crystal; space group; case; theory; remark; static permittivity; measured
ordered Sc₀.₅Al₀.₅N; P3m1, no. 156; -; r²SCAN; -; 11.1; -
luzonite Ga₀.₇₅Al₀.₂₅As; P4̄3m, no. 215; -; r²SCAN; doubtful; 12.6; -
AlAsGa₂P₂; P3m1, no. 156; -; GGA-PBE; doubtful; 12.7; -
alpha-CsCl; Pm-3m; -1% biaxial strain in the (111) plane; GGA-PBEsol; -; 8.2; unstrained CsCl (Pm-3m): static permittivity 7.2 (infrared reflectivity oscillator fit)
rock-salt calcium sulfide; -; (001) plane strained biaxially by +0.75%; GGA-PBE; -; 12.6; unstrained CaS (Fm-3m): static permittivity 9.3
Cu₂GaO₄Sc; P3̄m1, no. 164; -; GGA-PBEsol; -; 12.0; -
C₂HfSi; P6₃mc, no. 186; (101̄0)-plane biaxial strain: +1.5%, cell clamped out of plane; GGA-PBEsol; doubtful; 19.1; -
spinel CdS₄Y₂; -; (001)-plane biaxial strain: +1%, cell clamped out of plane; GGA-PBEsol; doubtful; 14.7; -
GaN₃ScY; P3m1, no. 156; -; GGA-PBE; -; 58.0; -
AlGaN₃Y; Cm, no. 8; uniaxial strain ε = -1.5% along [100]; GGA-PBE; -; 13.5; -
cubic rubidium fluorosilicate; -; uniaxial strain ε = +1% along [001]; r²SCAN; -; 4.7; -
zinc telluride; F4̄3m, no. 216; -; GGA-PBEsol; doubtful; 11.5; static permittivity 9.7 (cubic, 298 K)